DFT results

According to rev-vdW-DF2, the reaction SiH3CH3* → CH3* + SiH3* on Ni-terminated δ-Ni2Si(100) (axes b < a < c) precovered with 13.4 Si per nm² (surface cell area 1.05 nm²) (remark: not checked against measurements; the surface itself rearranges) has a reaction energy E_rxn, non-interacting separate adsorbates of -1.29 eV.

At the rev-vdW-DF2 level, the reaction AlH(CH3)2* → AlH(CH3)* + CH3* on Al/Sc-terminated Al3Sc(111) precovered with 8.6 Br per nm² (1.16 nm² cell) (remark: this method puts whole depositions too far uphill; an adsorbed state may be short-lived) shows a reaction energy E_rxn, non-interacting separate adsorbates of 0.62 eV.

At the r2SCAN+rVV10//rev-vdW-DF2 level, the CH3CH2CH2CH3* → CH3CH2CH2CH2* + H* step on a η2-CuAl(001) slab with Al/Cu termination, Miller indices referred to axes b < c < a (remark: not checked against measurements) shows a reaction energy E_rxn, non-interacting separate adsorbates of 0.05 eV.

According to r2SCAN+rVV10//rev-vdW-DF2, the reaction Ru(chd)(CO)2* → Ru(CO)2* + chd* on Al/Ru-terminated RuAl(110) (chd: 1,3-cyclohexadiene) (remark: this method puts whole depositions too far uphill; the slab's lower magnetic state isn't used) has a reaction energy E_rxn, non-interacting separate adsorbates of -0.15 eV.

At the rev-vdW-DF2 level, the reaction HCOOH* → CHOH* + O* on Ir(111) precovered with 7.8 Cl per nm² (1.03 nm² cell) (remark: not checked against measurements; the layer rearranges into a higher form than its reference, and a lower one may exist; the search may have missed a lower arrangement of the layer) shows a reaction energy E_rxn, non-interacting separate adsorbates of 0.81 eV.

At the RPBE//r2SCAN+rVV10 level, the etch step *ZrBr2 + HBr(g) → *ZrBr2-Br + H (on 1 O), where Br is shared with Zr (HBr splitting its H-Br bond; once the site has reacted with 2 HBr) on bare m-ZrO2(001) (1.07 nm² surface cell) (remark: not checked against measurements; other bonds change too; the product isn't quite the equation's; the surface is metastable, as it has a lower form) shows a product energy relative to the separated reactants of 1.16 eV.

According to rev-vdW-DF2//r2SCAN+rVV10, the reaction Si2H6 → SiH3* + SiH3* (dissociative adsorption) on bare Ta(110) surface (1.23 nm² surface cell) (remark: not checked against measurements; other bonds change too) has a reaction energy from separated reactants to product of -4.91 eV.

According to PBE0-D3(BJ) on r2SCAN+rVV10 geometries, the reaction Sn-O + H2 → Sn-H + H-O of one molecule with one Sn-O bond in amorphous SnO2 (lowest found in a search over such bonds) (remark: the same calculation in r2SCAN+rVV10 missed its lab check on reaction energies; a learned potential made the glass; the search is unsure in glasses with a metal; reducing the cations instead may be far more favourable; the attacked bond doesn't fully break) has an energy change on reaction, starting from the free gas and the gas-free glass (negative when favoured) of -0.85 eV.